Task: estimate the GGA-PBEsol result for FrCs$_{4}$HBr$_{4}$ in I4/m (remark: doubtful: the cell and its end members may not have kept one structure).
Answer: E$_{mix}$ (ref. Fr$_{5}$HBr$_{4}$ and Cs$_{5}$HBr$_{4}$, both I4/m) 0.467 meV atom⁻¹